First-principles data

Q: What does rev-vdW-DF2 give for adsorbed Al(CH3)2F on Al-terminated RuAl(100)?
A: The adsorption zero-point energy difference, adsorbed minus free state is 0.03 eV, the q_Bader(ads) is -0.38 e, the adsorption-induced work function change at a coverage of one adsorbate per 1.07 nm² is 0.18 eV and the highest unscaled harmonic adsorbate frequency ω_max is 2992 cm^-1.

Q: What does r2SCAN give for the Au interstitial (Au(i)) in cubic yttrium oxide (space group Ia-3) (remark: the guest may have taken a host atom's site)?
A: The nearest-neighbour Au–O distance, charge state -1 is 2.36 Å.

Task: estimate the HSE06 on r2SCAN geometries result for a Zn atom (bonded to 5 O; 3.47 Å from the defect) at interstitial H (charge -1; as H on metal; nearest metals Zn at 1.8 Å, In at 1.9 Å, Zn at 2.5 Å, Ga at 2.8 Å and In at 3.1 Å) in amorphous InGaZnO4 of low density (5.53 g/cm³) (remark: such values missed their lab check; a learned potential made the glass; usually not the lowest form at this charge).
Answer: ⁶⁷Zn quadrupolar coupling constant C_Q -15.3 MHz

Task: estimate the HSE06 result for the Si vacancy (V(Si)) in zinc-blende SiGe (an ordered alloy, in its lowest form at each charge) (remark: the spin is unsure; not checked against measurements).
Answer: ε(0/-1) − E_VBM at ΔV/V = -1.5% (hydrostatic) 0.536 eV, ε(0/-1) − E_VBM at ΔV/V = +1.5% (hydrostatic) 0.439 eV, charge transition level ε(0/-1) relative to the VBM at +2% biaxial strain in the (001) plane, most favorable defect orientation 0.355 eV, CTL (0/-1) from the valence band edge at -1% strain, [110] uniaxial loading, most favourable orientation 0.524 eV and CTL (0/-1) from the valence band edge at +1% strain, [110] uniaxial loading, most favourable orientation 0.455 eV

Q: What does PBE0-D3(BJ)//ωB97X-D3(BJ) (ωB97X-V for some structures) give for the gas-phase ligand exchange MoOF4 + AlH(CH3)2 → MoH(O)F3 + Al(CH3)2F (remark: not checked against measurements)?
A: The ΔHTS (298 K, singlet, step 2 of 2, vs. separated reactants) is -91.5 kJ mol⁻¹.

Q: What does r2SCAN give for the 16 non-hydroxyl O atoms (those within 4 Å of the defect) at an O vacancy holding two H (charge +2; as one H on metal and a hydroxyl; the missing O was bonded to 2 In and 2 Zn; nearest metals In at 2.0 Å, Zn at 2.1 Å, In at 2.7 Å, Zn at 3.3 Å and Zn at 3.4 Å) in amorphous In-Zn oxide (In:Zn = 2:1) (remark: not checked against measurements; a learned potential made the glass; without the cell's charged background, about 0.2 eV higher per unit of positive charge)?
A: The mean initial-state O 1s core-level shift (CLS) in binding energy vs. the same atoms without the defect is 0.04 eV.

Task: estimate the r2SCAN result for a free-standing 1.8 nm thick (111) film of rhodium aluminide (space group Pm-3m) (21 atomic layers, both faces Al-terminated) (remark: not checked against measurements).
Answer: per-atom excess energy E_exc vs. bulk (0 K, extra atoms vs. Al metal) 0.147 eV per atom and excess energy per unit nominal surface area at 0 K with metallic aluminum as the reference for surplus atoms 1.61 J m⁻²

Task: estimate the HSE06-D3(BJ)//r2SCAN+rVV10 result for the reaction OH* + Hacac → acac* + H2O (Hacac = acetylacetone (enol)) on amorphous WO3 with 4.1 OH per nm² (a model of tungsten's native oxide) (1.46 nm² cell) (remark: not checked against measurements; one patch of a glass that a learned potential made; other bonds change too).
Answer: reaction energy to the adsorbed products, relative to the separated reactants -0.23 eV, energy of the separated products relative to the separated reactants 0.09 eV and energy of desorption of the volatile product 0.33 eV

Q: What does r2SCAN+rVV10 give for the band of the O-H stretch of weakly hydrogen-bonded OH bonded to two Zr (one mode per cell) at the reacting site after the step O-H* + HfCl4 → O-HfCl3* + HCl on hydroxylated monoclinic ZrO2(-111) (bridging OH density 4.5 nm⁻²) (1.3 nm² cell) (remark: not checked against measurements; the product may have lower forms)?
A: The IR intensity per cell with the field normal to the surface is 46 km/mol.

Q: What does rev-vdW-DF2//r2SCAN+rVV10 give for the etch step CH3Cl(g) → CH3 (on 3 Nb) + Cl (on 3 Nb) (CH3Cl breaking its C-Cl bond) on Nb (110) surface, no adsorbates (1.23 nm² cell) (remark: not checked against measurements; a structure isn't fully relaxed)?
A: The barrier height measured from the adsorbed state is 0.05 eV, the transition-state energy relative to the separated reactants is -0.68 eV and the reverse barrier is 3.00 eV.

Q: What does r2SCAN give for wurtzite-type Al0.83Sc0.17N with gallium substituted on 50% of the cation sites (stress-free, one quasi-random Ga24Al16Sc8N48 cell)?
A: The ε⊥(0) relative to c at fixed strain is 9.57 and the static dielectric constant along c at fixed strain is 11.28.

Q: What does RPBE//rev-vdW-DF2 give for MoI(ads) on β-Mo2N(001) (Mo/N-term.) (remark: the same calculation in rev-vdW-DF2 missed its lab check)?
A: The formation energy, ΔE_form, using solid Mo, HI gas and H2 gas as references is 0.14 eV.

Task: estimate the PBEsol result for one adsorbed Ir atom at a B-type step (triangular microfacet) of Ir(111) with an alternating Ir–Ta step edge (remark: the added element's arrangement is assumed).
Answer: step attachment energy at the ascending step edge, relative to the terrace (negative if bound to the step) -1.377 eV

Task: estimate the transition-state theory on r2SCAN+rVV10 (no better than guessing on published processes) result for the initial uptake of bis(tert-butylimido)bis(dimethylamido)molybdenum after the inhibitor bis(dimethylamino)dimethylsilane (100 Pa; a full layer wherever it stays) on bare W(110) versus amorphous Si3N4 with surface densities of 4.3 nm⁻² NH2 and 4.3 nm⁻² NH (precursor at 10 Pa) (remark: this method missed its lab check on sticking probabilities; first steps on ideal surfaces, not a film's selectivity; one patch of a glass that a learned potential made; the slab has a lower form; this approach missed its lab check on selectivity; uptake on W(110) is rough).
Answer: orders of magnitude by which uptake on W(110) is faster than on Si3N4 at 150 °C -34.2, orders of magnitude by which uptake on W(110) is faster than on Si3N4 at 250 °C -28.0 and orders of magnitude by which uptake on W(110) is faster than on Si3N4 at 350 °C -23.7

Q: What does scalar-relativistic LDA give for a free pair of neutral titanium and manganese atoms (lowest electronic state found, head-on collision, by centre-of-mass energy) (remark: not checked against measurements)?
A: The minimum approach distance at an energy of 1 eV is 1.313 Å, the minimum approach distance at an energy of 3 eV is 1.277 Å, the minimum approach distance at an energy of 10 eV is 1.193 Å, the minimum approach distance at an energy of 30 eV is 1.061 Å, the minimum approach distance at an energy of 100 eV is 0.867 Å and the minimum approach distance at an energy of 300 eV is 0.685 Å.

Q: What does r2SCAN+SOC + Boltzmann transport with a constant mean free path give for Chevrel-phase TlMo6S8 (r2SCAN structure) (remark: the same calculation in r2SCAN missed its lab check)?
A: The Hall carrier concentration nH at 295 K (from the magnitude of the mean RH) is 0.801 ×10²² cm⁻³ and the μ_Hall/ℓ (T = 295 K, MFP ℓ in nm) is 1.84 cm2/V·s.

Q: What does ωB97X-D3(BJ) give for gaseous HN3 (name: hydrazoic acid)?
A: The harmonic wavenumber of normal mode 1 of 6 in order of increasing frequency is 552 cm^-1, the harmonic wavenumber of normal mode 2 of 6 in order of increasing frequency is 634 cm^-1, the harmonic wavenumber of normal mode 3 of 6 in order of increasing frequency is 1212 cm^-1, the harmonic wavenumber of normal mode 4 of 6 in order of increasing frequency is 1322 cm^-1, the harmonic wavenumber of normal mode 5 of 6 in order of increasing frequency is 2331 cm^-1 and the harmonic wavenumber of normal mode 6 of 6 in order of increasing frequency is 3532 cm^-1.

Q: What does transition-state theory on HSE06-D3(BJ)//r2SCAN+rVV10 give for the etch step (*O)3SiF + HF(g) + MeOH(g) → (*O)2SiF2 + *OH + CH3OH(g) (HF breaking the Si-O back bond, with MeOH as the proton's relay) on (101)-oriented α-cristobalite SiO2 with 4.9 single surface silanol groups per square nanometer (1.63 nm² cell) (remark: r2SCAN+rVV10 missed its lab check on barriers; the products lie above the transition state)?
A: The log10 of the elementary-step rate constant in s⁻¹ from the adsorbed state at T = 25 °C is -16.0, the log10 of the elementary-step rate constant in s⁻¹ from the adsorbed state at T = 250 °C is -4.0 and the log10 of the elementary-step rate constant in s⁻¹ from the adsorbed state at T = 600 °C is 2.3.

Task: estimate the HSE06 ΔSCF result for an O atom (bonded to 1 Al at 1.82 Å, 1 Ga at 1.90 Å and 1 In at 2.27 Å; bonded to the added Al; 6.5 Å into the amorphous InGaZnO4 from the interface) at Al on Ga's site with added H (charge +1; 6.1 Å into the amorphous InGaZnO4 from the interface) in a stack of a-HfO2/a-InGaZnO4 stack (remark: atoms' shifts narrowly missed their lab check; one small model of the interface).
Answer: O 1s chemical shift relative to the same atom in the absence of the defect 0.44 eV

Task: estimate the r2SCAN-D4/SMD//B3LYP-D4 with 12 explicit outer waters result for the ligand exchange [Zr(OH)4(H2O)2] + NO3⁻ + H⁺ → [Zr(NO3)(OH)3(H2O)2] + H2O in water (ligand, in any protonation state: nitrate) (remark: not checked against measurements, and ωB97M-V/SMD's mean absolute error on binding constants is 1.8 log units).
Answer: base-10 logarithm of the equilibrium constant at 25 °C -0.6

Task: estimate the B3LYP-D4/C-PCM result for the fourth transition state in the aqueous cleavage of the Ta-O bond of TaO(OH)2-OTaO(OH)2 (a cluster model of Ta2O5) by two HF (3 further explicit waters, etchant at 1 mol/L, its parts already together, a path on which the metal first binds the new group; at this point: 2 H transfers).
Answer: Ta–O_LG distance (LG: leaving group) 2.013 Å and imaginary-mode frequency νi (magnitude) 281 cm^-1

Task: estimate the r2SCAN + Boltzmann transport with electron-phonon scattering result for A15 Zr3Au (remark: this method missed its lab check on Hall coefficients for a constant mean free path).
Answer: ordinary low-field Hall coefficient RH at 295 K (negative for electrons) -1.70 ×10⁻¹⁰ m³/C and lattice-scattering-limited Hall mobility at 295 K 3.5 cm2/V·s

Q: What does r2SCAN+rVV10 with PBEsol's Born charges and ε∞ give for MgO:Ba (rock salt, 1 Ba_Mg in 16 f.u.) (stress-free, space group Im-3m, pseudocubic axes a ≤ b ≤ c, single domain at 0 K and fixed strain) (remark: not checked against measurements; r2SCAN+rVV10 misses the rise in permittivity seen in real (Be,Mg)O films)?
A: The large-signal εr (E ∥ c, ±1 MV/cm) is 21.0, the induced polarization ΔPc (E ∥ c, 1 MV/cm) is 1.77 μC/cm² and the Wst (1 MV/cm, E ∥ c) is 0.88 J/cm³.

Task: estimate the HSE06 result for As-site B (B(As)) in B3 aluminum arsenide (remark: a further charge may be stable).
Answer: maximum stable charge state, q_max 0.00 e and lowest stable charge state -2 e

Task: estimate the RPBE//rev-vdW-DF2 result for the reaction CH2CHCH2* → CH2CCH2* + H* on Mo(111).
Answer: activation energy (Ea) relative to the adsorbed reactant state 0.82 eV

Task: estimate the r2SCAN result for interstitial H solute at the symmetric tilt grain boundary of θ-CuAl2 with boundary plane (101) and tilt axis [010] (most stable site, one solute atom per 0.92 nm²) (remark: a lower structure of the clean boundary exists).
Answer: distance between the hydrogen solute and its closest aluminum neighbor 1.66 Å, Bader charge of the hydrogen solute -0.95 e and atomic volume of the H solute (Voronoi) 12.0 Å^3

Q: What does transition-state theory on r2SCAN+rVV10 give for the reaction Si-CH3 + HF → Si-F + CH4 of one molecule with one Si-CH3 bond in a-SiCN:H with 39 at.% H (modeled as Si36N22C28H54) (at one 1.86 Å bond picked as typical, with the attacked Si bonded to 3 N and 1 C, and the leaving C to 3 H and 1 Si at angles of 109°, 112° and 113° to the bond) (remark: not checked against measurements; the glass is a bond-switching model; no tunnelling or back reaction)?
A: The common logarithm of the preexponential factor A in s⁻¹ (T = 25 °C, zero-point contribution included) is 14.1, the log₁₀ k (k in s⁻¹, from the reactant complex, 400 °C) is -0.5, the log₁₀ of the pseudo-first-order rate constant per bond in s⁻¹, in equilibrium with gas at 1 bar and 400 °C is -4.2, the common logarithm of the preexponential factor A in s⁻¹ (T = 400 °C, zero-point contribution included) is 13.4, the log₁₀ k (k in s⁻¹, from the reactant complex, 900 °C) is 5.2 and the log₁₀ of the pseudo-first-order rate constant per bond in s⁻¹, in equilibrium with gas at 1 bar and 900 °C is 0.1.

Q: What does r2SCAN on HSE06 geometries give for Ti-site Al adjacent to the O vacancy (Al(Ti)–V(O)) in rutile titanium dioxide (charge +2, spin 1/2, about C1 symmetry, nucleus: O with 1 Al at 1.92 Å and 2 Ti at 2.18 to 2.20 Å, with the most spin) (remark: in a test radical the isotropic part was over 25% off the all-electron value)?
A: The isotropic part of the ¹⁷O hyperfine tensor is -102 MHz and the axial component of the ¹⁷O hyperfine tensor, (A∥ − A_iso)/2 is -122 MHz.

Task: estimate the DD-PBE0 on HSE06 geometries result for Ga-site Co (Co(Ga)) in hexagonal gallium nitride (charge -1, spin 3/2, about C3v symmetry, nucleus: Ga with 4 N at 1.95 to 1.97 Å, 5.17 Å from the atom with the most spin) (remark: the isotropic part lacks core polarization).
Answer: ⁶⁹Ga isotropic hyperfine coupling -0.92 MHz and b(⁶⁹Ga) (axial hf term, A∥ = a + 2b) 0.14 MHz

Task: estimate the r2SCAN result for the rock-salt TiN(001) / CsCl-type RuAl(110) junction (listed from the bottom up, matched at 4:3 surface cells, strained by up to 2.9%, each crystal's close-packed rows turned from the last one's by 11°) (remark: an idealized interface).
Answer: area-normalized net Bader charge of the bottom TiN slab 1.1 e/nm² and areal net Bader charge of the upper RuAl -1.1 e/nm²

Q: What does PBE0-D3(BJ)/SMD//B3LYP-D4 give for the aqueous etch step in which F⁻ breaks the Si-O bond of SiH3-OH (3 further explicit waters, etchant at 1 mol/L, associative path) (remark: this method missed its lab check)?
A: The relative Gibbs energy of the pre-reactive complex (25 °C, separated reactants as zero) is 18.1 kJ mol⁻¹, the first transition-state free energy referenced to the reactants at infinite separation (silicon–fluorine bond formation, 25 °C) is 45.3 kJ mol⁻¹, the Gibbs free energy of the intermediate (adduct) relative to the separated reactants at 25 °C is 30.7 kJ mol⁻¹ and the free energy of the product complex with respect to the isolated reactants at 25 °C is 31.8 kJ mol⁻¹.

Task: estimate the harmonic transition-state theory on rev-vdW-DF2 result for the reaction Ru(cymene)* → Ru(cyclo[C(C(CH3)2)CHCHC(CH3)CHCH])* + H* on Ru(0001) (cymene: p-cymene) (remark: this method missed its lab check on barriers).
Answer: base-10 logarithm of the forward reaction rate constant in s⁻¹ at 200 °C 5.0, base-10 logarithm of the forward reaction rate constant in s⁻¹ at 300 °C 6.5, base-10 logarithm of the forward reaction rate constant in s⁻¹ at 400 °C 7.5 and log10 of the reverse rate constant in s⁻¹ at 300 °C, per site at unit coverages 1.1